Simulation summary

Formula & System & Theory & Remark & Result \\
\hline
Ge(100)-(2×1) with every dimer capped by one OH and one H, the OH groups aligned on one side of the row & surface Ge atom (bonded to 3 Ge, and to Cl of the adsorbate; 1.7 Å below the adsorbate-free surface's top heavy atom) beside reacted BCl3 (split into BCl2HO (with OH from the slab, with no bond to the surface) and Cl (on Ge)), adsorbed at a surface density of 0.78 × 10¹⁴ per cm² & r2SCAN ΔSCF on r2SCAN+rVV10 geometries & its lab check passed, but had no case like this; a 3p hole stands in for the 3d one; other products may be lower & Ge 3d5/2 binding energy (referenced to the vacuum level of the adsorbate-free surface, calibrated to one measured line) 34.45 eV; binding energy offset of the germanium 3d5/2 photoemission peak from the substrate's own peak 0.61 eV; initial-state component of the Ge 3d5/2 binding energy shift with respect to the substrate line 0.44 eV; final-state term of ΔE$_{B}$(Ge 3d5/2) relative to the substrate peak 0.17 eV \\
bare Ir(111) & Ge atom (bonded to 4 Cl, and to Ir of the surface) of intact adsorbed GeCl4, coverage 0.98 per nm² & r2SCAN ΔSCF on r2SCAN+rVV10 geometries & its lab check passed, but had no case like this; partly dissociated, with a bond stretched by over 18%; a 3p hole stands in for the 3d one; at best metastable, as a reacted form is lower & E$_{B}$(Ge 3d5/2) (E$_{F}$ = 0, calibrated to one experimental line) 30.22 eV \\
Si$_{0.5}$Ge$_{0.5}$(100)-(2×1) with the dangling bond of every dimer atom saturated by one Cl & surface Ge atom (bonded to Cl and 2 Si, and to O of the adsorbate; 2.1 Å below the adsorbate-free surface's top heavy atom) beside reacted RuO4 (split into O2Ru (on Ge and Si), O (on Ge and Si) and O (on Si)), adsorbed at a surface density of 0.82 × 10¹⁴ per cm² & HSE06 ΔSCF on r2SCAN+rVV10 geometries & its lab check passed, but had no case like this; one random arrangement of the alloy; a 3p hole stands in for the 3d one; other products may be lower & Ge 3d5/2 binding energy (referenced to the vacuum level of the adsorbate-free surface, calibrated to one measured line) 36.32 eV; binding energy offset of the germanium 3d5/2 photoemission peak from the substrate's own peak 1.21 eV \\
bare C54-phase TiSi$_{2}$(001) & Ge atom (bonded to 2 Si of the surface) of reacted GeCl4 (split into Ge (on Si) and 4 × Cl (on Ti)), adsorbed at a surface density of 0.64 × 10¹⁴ per cm² & r2SCAN ΔSCF on r2SCAN+rVV10 geometries & its lab check passed, but had no case like this; the thin slab distorts; the surface is metastable, as it has a lower form; a 3p hole stands in for the 3d one; other products may be lower & E$_{B}$(Ge 3d5/2) (E$_{F}$ = 0, calibrated to one experimental line) 28.98 eV \\
bare Al(111) & Ge atom (in GeH3; bonded to 3 H, and to Al of the surface) of the adsorbed product of the step GeH4 → GeH3* + H*, coverage 0.91 per nm² & PBEsol ΔSCF on r2SCAN+rVV10 geometries & its lab check passed, but had no case like this; a 3p hole stands in for the 3d one; the product may have lower forms & E$_{B}$(Ge 3d5/2) (E$_{F}$ = 0, calibrated to one experimental line) 29.20 eV \\